## In4CuNi (space group I422)
LDA results
remark: doubtful: it includes the strain energy of another functional's geometry
enthalpy of formation: -0.08 eV atom⁻¹